First-principles data

(0001) face of ruthenium with 25% of its hcp hollows filled by oxygen in a 2×2 superstructure, C atom (bonded to 3 H and C) of intact adsorbed EtOH, surface coverage 0.99 nm⁻²
functional: r²SCAN ΔSCF on r²SCAN+rVV10 geometries
remark: the hole is probably overscreened in this small cell
C 1s binding energy (referenced to the Fermi level, calibrated to one measured line): 285.04 eV